Calculated properties

* W-site Bi in amorphous W<sub>64</sub>B<sub>20</sub>N<sub>16</sub>, mean value over the sites sampled: r²SCAN (remark: not checked against measurements; a learned potential made the glass) substitutional formation energy referenced to bulk Bi and bulk W 4.38 eV